Compound  Symmetry  System  Method  Remark  Surface formation energy [J/m²]
Sc2Zr2O7(110)  C2/m, No. 12  10.6 Å thick layer  DFT-HSE06  doubtful: the reference from which the result counts may be unsound  0.78
SrPd2Au4(100)  I4/mmm, No. 139  10.4 Å thick layer  DFT-r2SCAN  -  1.04
Hf5In(110)  P4/mmm, No. 123  6.6 Å thick layer  DFT-HSE06  doubtful: it includes the strain energy of another functional's geometry  1.70
Mg2Cd2ZnS5(100)  Imm2, No. 44  8.0 Å thick layer  DFT-r2SCAN  -  0.55